Calculated properties

Q: What does PBEsol + Landauer transport give for Zn at the Σ13 (510)[001] symmetric tilt grain boundary in bcc Mo (substituting for Mo, 1.32 solute atoms per nm²) (remark: the same calculation in r2SCAN missed its lab check on pure metals' clean boundaries; may not be converged)?
A: The added area-specific resistance vs. the undoped boundary is 0.081 fΩ m², the specific resistance is 0.641 fΩ m², the average reflection probability R is 44.9 % and the areal Landauer conductance is 0.7006 ×10¹⁵ S/m².

Q: What does ωB97M-V//ωB97X-D3(BJ) give for the gas-phase ion-pair formation e⁻ + W(C2Me2)(CO)5 → W(CO)5⁻ + MeC≡CMe⁺ + e⁻ (C2Me2: 2-butyne) (remark: not checked against measurements)?
A: The thermochemical threshold E_th(0 K) is 8.54 eV.

Q: What does harmonic transition-state theory on optB88-vdW//rev-vdW-DF2 give for the reaction RhO(Cp)* → Rh(Cp)* + O* on Rh(100) (remark: the same calculation in rev-vdW-DF2 missed its lab check on barriers; the barrier may be far too high, as the path may not begin at the reactant's lowest pose)?
A: The 300 °C reverse rate constant per site at unit coverages, log10(k/s⁻¹) is 6.0.

Task: estimate the ωB97M-V//ωB97X-D3(BJ) result for the gas-phase ion-pair formation e⁻ + Y(NEtMe)2(OH) → Y(NEtMe)(OH)⁻ + NEtMe⁺ (rearranged) + e⁻ (remark: not checked against measurements).
Answer: thermochemical threshold E_th(0 K) 7.99 eV

Q: What does transition-state theory on r²SCAN+rVV10 give for the reaction O-Co(C5H5)* + H2O → O-Co(OH)* + CpH (co-reactant's ligand exchange; following O-H* + CoCp2 → O-Co(C5H5)* + CpH; the grafted Co is bonded to two O of the surface) on monoclinic HfO₂(1̄11) with hydroxyl coverages of 2.3 OH/nm² (terminal) and 2.3 OH/nm² (bridging) (1.31 nm² cell) (remark: this method missed its lab check on barriers; a spin crossing wasn't calculated; the barrier may be largely the molecule's release from another site; the products lie above the transition state)?
A: The base-10 logarithm of the per-site rate (s⁻¹, per free site) of barrier crossing from the gas at 1 Torr and 400 °C is 3.9, the log10 of the surface reaction rate constant in s⁻¹, starting from the adsorbed state, at 100 °C is -0.8, the log10 of the surface reaction rate constant in s⁻¹, starting from the adsorbed state, at 200 °C is 2.1, the log10 of the surface reaction rate constant in s⁻¹, starting from the adsorbed state, at 300 °C is 3.9 and the log10 of the surface reaction rate constant in s⁻¹, starting from the adsorbed state, at 400 °C is 5.3.

Q: What does G0W0@ωB97X-D3(BJ)//ωB97X-D3(BJ) give for gaseous IrH(PF3)2 (name: hydridobis(trifluorophosphine)iridium) (remark: not checked against measurements)?
A: The ionisation energy of occupied level 1, counted from the highest, degenerate levels grouped is 8.9 eV, the ionisation energy of occupied level 2, counted from the highest, degenerate levels grouped is 9.2 eV, the ionisation energy of occupied level 3, counted from the highest, degenerate levels grouped is 10.4 eV, the ionisation energy of occupied level 4, counted from the highest, degenerate levels grouped is 13.0 eV, the ionisation energy of occupied level 5, counted from the highest, degenerate levels grouped is 13.4 eV and the ionisation energy of occupied level 6, counted from the highest, degenerate levels grouped is 15.0 eV.

Task: estimate the ωB97M-V/C-PCM//B3LYP-D4 result for Ge–Si bond oxidation by aqueous H₂O₂/NH₃ in the GeH(OH)₂-SiH₃ cluster model of SiGe (3 further explicit waters, etchant at 1 mol/L, its parts already together, multistep oxidation) (remark: this method missed its lab check; the change with temperature is unreliable; ωB97M-V's barriers for Ge and SiGe are far above those from measured etch rates).
Answer: log10 of the reaction rate per bond in 1/s from the Eyring equation at 80 °C with the preassociated etchant complex at 1 M 3.8

Task: estimate the r²SCAN-D4//ωB97X-D3(BJ) result for the gas-phase reaction Mo(N(CH3)2)4 + cyclo[NHSiH2NHSiH2] → Mo(cyclo[NSiH2NHSiH2])(N(CH3)2)3 + HN(CH3)2 (second reactant: a molecular model of a silazane ring of two Si; surface modeled: silicon nitride) (remark: not checked against measurements; a structure keeps a stray imaginary mode).
Answer: ΔH‡ (298 K, singlet path, vs. separated reactants) 41.7 kJ/mol

Q: What does r²SCAN give for substitutional Sb on the As site (Sb_As) in cubic ordered Ga₀.₈₇₅Al₀.₁₂₅As (F4̄3m) (an ordered alloy, on the 16e site with 4 Ga neighbours at a mean 2.46 Å)?
A: The net atomic charge of Sb from Bader analysis, defect charge state 0 is -0.43 e.

Q: What does PBEsol on HSE06 geometries give for the Li–Ti complex (Li_Ga–Ti_Ga) in β-Ga₂O₃ (C2/m) (charge +1, spin 1, on the Ga site with 4 O at a mean 1.84 Å and the Ga site with 6 O at a mean 2.00 Å, about C1 symmetry, nucleus: Ti with 6 O at 1.75 to 2.21 Å, part of the defect, 4.55 Å from the atom with the most spin)?
A: The Voronoi atomic spin population ρ is 0.000 electrons.

Q: What does GGA-PBEsol give for interstitial N at the metastable form of the coincidence interface of RuAl(110) with O-terminated α-quartz SiO2(0001) (one solute atom per 1.26 nm², matched at 10:6 surface cells, rotated by 0°, SiO2 strained by 1.1% and -1%) (remark: the same calculation in r2SCAN missed its lab check; an idealized interface, with no sites tried inside the SiO2; the partner has distorted; the clean interface may be only metastable; the interface was relaxed in a higher electronic state; the conductor would break within itself first; the fracture surfaces are metastable; the bare oxygen-rich face may have a lower form)?
A: The Rice-Wang change in work of separation per solute atom, solute on the RuAl fracture surface (negative if embrittling) is -0.22 eV.

Q: What does r²SCAN give for O at an interstitial site in amorphous In-Ga-Zn oxide (In:Ga:Zn = 1:1:2 at. ratio) (at a site where it rests at charge 0 as a peroxide ion, with O bonded to Ga at 1.94 Å, Zn at 1.98 Å, Zn at 2.24 Å, and O bonded to Zn at 2.09 Å, Zn at 2.22 Å) (remark: a learned potential made the glass; not checked against measurements, and a related check on crystals missed; a single hole may be bound too weakly; one site in one model)?
A: The (−2/−1) CTL above the VBM is 0.52 eV.

Q: What does r²SCAN+rVV10 give for the reaction O-H* + AlMe3 → O-AlMe2* + CH4 (first ligand exchange) on β-Si₃N₄(0001) surface with 6.0 OH/nm² and 6.0 NH/nm² (1.50 nm² cell)?
A: The TS bond length of the new H-C bond is 1.59 Å, the TS bond length of the new Al-O bond is 1.93 Å, the saddle-point distance R(O···H) of the bond broken in the reaction is 1.12 Å, the saddle-point distance R(Al···C) of the bond broken in the reaction is 2.08 Å and the lower bound for the imaginary frequency ν‡ at the saddle point is 929 cm^-1.

Task: estimate the r²SCAN on HSE06 geometries result for F on O's site next to F on O's site in cubic Y2O3 (Ia-3) (charge +1, spin 1/2, about C1 symmetry, nucleus: F with 4 Y at 2.29 to 2.42 Å, part of the defect, 2.42 Å from the atom with the most spin) (remark: this charge is never the stable one).
Answer: Voronoi atomic spin population ρ 0.089 electrons

Task: estimate the rev-vdW-DF2//r²SCAN+rVV10 result for the reaction WF6 → WF5* + F* (dissociative adsorption) on AlN(101̄0) clean surface (0.93 nm² cell) (remark: not checked against measurements).
Answer: ΔE_ads before reaction (negative if bound) -3.51 eV

Q: What does harmonic transition-state theory on r²SCAN+rVV10//rev-vdW-DF2 give for the reaction Ni(EtCp)2* → Ni(EtCp)* + (EtCp)* on Al/Ni-terminated NiAl(110) precovered with 4.9 C2H5 per nm² (1.64 nm² cell) (remark: the same calculation in rev-vdW-DF2 missed its lab check on clean surfaces' barriers; only an estimate, as no saddle converged; may be too fast, as any rise to the separated fragments isn't counted)?
A: The log10 of the rate constant of the forward reaction in s⁻¹ at 200 °C is -6.2, the log10 of the rate constant of the forward reaction in s⁻¹ at 300 °C is -3.0, the log10 of the rate constant of the forward reaction in s⁻¹ at 400 °C is -0.8 and the log10 γ (reaction probability per gas-phase collision with the surface, no blocking by the layer, 300 °C) is -15.6.

Task: estimate the HSE result for V_O near the interface of orthorhombic HfO₂ with its (100) face on amorphous SiO₂ (5.7 Å into the orthorhombic HfO2 from interface 2, at a site bonded to 3 Hf) (remark: one site in one model; a metastable level; this method missed its lab check).
Answer: trap level E_t(0/-1) referenced to E_V of orthorhombic HfO₂ 5.35 eV, (0/-1) transition level below the conduction band minimum of orthorhombic HfO₂ 0.68 eV, trap energy E_T − E_V for the 0/-1 transition, with respect to the a-SiO₂ valence band 5.75 eV, (0/-1) charge transition level below the CBM of amorphous SiO₂ 1.73 eV, trap level E_t(-1/-2) referenced to E_V of orthorhombic HfO₂ 5.29 eV and (-1/-2) transition level below the conduction band minimum of orthorhombic HfO₂ 0.74 eV

Task: estimate the DD-PBE0 on HSE06 geometries result for Ag on Zr's site in monoclinic ZrO2 (P21/c) (charge 0, spin 1/2, about C1 symmetry, nucleus: Zr with 7 O at 2.08 to 2.18 Å, 2.08 Å from the atom with the most spin) (remark: a lower, rearranged state exists; the isotropic part lacks core polarization).
Answer: b(⁹¹Zr) (axial hf coupling, A∥ = a + 2b) -0.47 MHz

Task: estimate the optB88-vdW//rev-vdW-DF2 result for CH₃F on the Al/Ru-terminated (110) surface of RuAl (remark: the same calculation in rev-vdW-DF2 missed its lab check).
Answer: adsorption energy, with more negative values meaning stronger binding -0.32 eV and ΔE_f (vs. CH₄(g), HF(g), H₂(g)) 0.76 eV

Task: estimate the r²SCAN+rVV10 result for an adsorbed Sb 2-mer on O-modified Ru(0001) (2×2 adlayer, θ = 1/4, hcp threefold sites) (lowest form found, unreacted with the surface) (remark: this method missed its lab check; rests on an intact structure that is metastable against reacting with the surface; the slab's magnetism may be an artefact).
Answer: E_b = [n E_adatom/slab − E_cluster/slab − (n − 1) E_slab]/n -0.14 eV, E_(N−1) + E_1 − E_N (adsorbed clusters and isolated adatom) -0.27 eV and cluster binding energy per atom with respect to atoms in vacuum (> 0 if bound) 3.99 eV

Task: estimate the r²SCAN ΔSCF on r²SCAN+rVV10 geometries result for a Cl atom (in Cl4Si2; bonded to Si, and to La of the surface; one of 2 alike) of reacted Si2Cl6 (split into Cl4Si2 (on La and O) and 2 × Cl (on La)) on bare hexagonal La2O3(0001) (coverage 0.83 per nm²) (remark: not checked against measurements; other products may be lower).
Answer: initial-state contribution to the Cl 2p3/2 core-level shift relative to Cl bonded to Si in gas-phase Si₂Cl₆ -1.12 eV

Q: What does HSE06 ΔSCF give for an As atom (bonded to 1 Al at 2.38 Å, 1 As at 2.48 Å and 2 Ga at 2.48 to 2.53 Å; 2.5 Å from the defect's centre; 1.4 Å into the GaAs from the interface) at an As dangling bond (backed by two Ga and one As) (charge -1; 1.2 Å into the GaAs from the interface) in a stack of Al2O3 on As-terminated GaAs(001) (remark: atoms' shifts narrowly missed their lab check; one small model of the interface)?
A: The As 3d core-level shift relative to the mean binding energy inside defect-free GaAs is -0.03 eV.

Q: What does r²SCAN with semicore states give for an O atom (bonded to 2 In and 1 Zn at 1.98 to 2.09 Å) in a-In–Ga–Zn–O with cation ratio In:Ga:Zn = 2:1:3 (defect-free, quenched sample 5) (remark: such values missed their lab check; a learned potential made the glass)?
A: The ¹⁷O NMR quadrupolar coupling parameter C_Q is 4.97 MHz.

Task: estimate the HSE result for Zn on Hf's site near the interface of amorphous HfO2 on amorphous In3GaZn2O8 (2.0 Å into the amorphous HfO2 from interface 1, at a site bonded to 8 O, Fermi level at the VBM of amorphous In3GaZn2O8, against hcp Zn and hcp Hf) (remark: one site in one model; includes a wider rearrangement of the stack; a hybrid's energy for a metal is a doubtful reference; not checked against measurements).
Answer: formation energy (q = 0) 8.69 eV

Q: What does PBEsol ΔSCF on r²SCAN+rVV10 geometries give for a Cl atom (in Cl2Si; bonded to Si, and to Ti of the surface; one of 2 alike) of the adsorbed product of the step SiCl3* → SiCl2* + Cl* (earlier: Si2Cl6 dissociates at its bond to SiCl3; SiCl3 = trichlorosilyl) on clean TiN(100) surface (coverage 0.86 per nm²) (remark: not checked against measurements; the program warned about the relaxation's electronic state; the product may have lower forms)?
A: The ΔBE(Cl 2p3/2) vs. Cl bonded to Si in Si₂Cl₆(g) (adsorbate-free surface work function Φ added) is -3.78 eV.

Task: estimate the transition-state theory on rev-vdW-DF2 on r²SCAN+rVV10 geometries result for one NH3 molecule in As₂Se₃ (amorphous) (remark: not checked against measurements; a learned potential made the glass; may hold only below about 10^4 Pa; uncertain by an order of magnitude or more; a real film may be far more permeable; in some cells one of the path's saddles is unconfirmed, so the barrier may be too low, or a lower path may be missing).
Answer: 5-cell median of log₁₀ permeability at 25 °C in the dilute limit, with permeability in mol·m/(m²·s·Pa) -20.4

Q: What does rev-vdW-DF2 give for an ordered monolayer of the amine C8H19N (R-NH2 → RNH2*, R = octyl) on clean (001) surface of tetragonal, β-Mo₂N-structured W₂N (5.46 molecules per nm², 1 per cell) (remark: this kind of calculation missed its lab check; such tilts were far too large)?
A: The tilt angle of the tails relative to the surface normal is 21 deg.

Q: What does PBE0-D4//rev-vdW-DF2 give for solid Fe(C10H12O)(CO)3 (C10H12O has SMILES CC(=O)C=CC1=CCCC=C1) (molecular crystal, space group P21/c, 4 formula units per primitive cell) (remark: the same calculation in rev-vdW-DF2 missed its lab check on differences between like compounds)?
A: The energy of sublimation in the static-lattice approximation is 102.8 kJ/mol, the enthalpy change on sublimation at 298 K is 97.2 kJ/mol and the D4 term of the sublimation energy excluding zero-point and thermal effects is 103.9 kJ/mol.

Q: What does GGA-PBEsol give for a coherent, periodic (111) multilayer of perovskite-phase CaTiO₃ and CaZrO₃ (2 and 2 cation planes in turn, stress-free, space group Pc, pseudocubic axes a ≤ b ≤ c, single domain at 0 K and fixed strain) (remark: the same calculation in r2SCAN+rVV10 missed its lab check; r2SCAN+rVV10 overestimates undoped CaTiO3's permittivity)?
A: The smallest principal value of the zero-frequency dielectric tensor is 75.3, the median eigenvalue of the static permittivity tensor ε_s is 95.8 and the maximum principal static relative permittivity is 113.

Q: What does rev-vdW-DF2//r²SCAN+rVV10 give for the etch step HF(g) → F (on 1 Mo) + H (on 1 N) (HF splitting its H-F bond, starting over Mo and N) on clean (001)-oriented β-Mo₂N slab (1.44 nm² cell) (remark: not checked against measurements; its electronic state is in doubt; r2SCAN+rVV10's magnetism here may be an artefact; the surface is metastable, as it has a lower form)?
A: The adsorption energy of the reactant in the initial state, negative when bound is -0.39 eV and the energy of reaction, separated reactants to product is -1.06 eV.

Q: What does r²SCAN give for rhombohedral GeTe (R3m) (polar rhombohedral structure, in biaxial tension in (11-20), equal strains in the plane, free along its normal)?
A: The dilatation (V − V_0)/V_0 at ε_biaxial = 0.8% is 1.3 %, the dilatation (V − V_0)/V_0 at ε_biaxial = 2% is 3.2 %, the dilatation (V − V_0)/V_0 at ε_biaxial = 4% is 6.4 % and the dilatation (V − V_0)/V_0 at ε_biaxial = 6% is 9.5 %.

Q: What does LAK on r²SCAN geometries give for an O atom (bonded to 2 In and 1 Ga; 3.27 Å from the defect) at an O vacancy holding one H (charge +1; as H on metal; the missing O was bonded to 2 In and 2 Ga; nearest metals Ga at 1.9 Å, In at 2.3 Å, Ga at 2.5 Å, In at 2.8 Å and Ga at 3.6 Å) in a-In–Ga–Zn–O with cation ratio In:Ga:Zn = 2:3:1 (remark: such values missed their lab check; a learned potential made the glass)?
A: The ¹⁷O NMR quadrupolar coupling parameter C_Q is 5.22 MHz.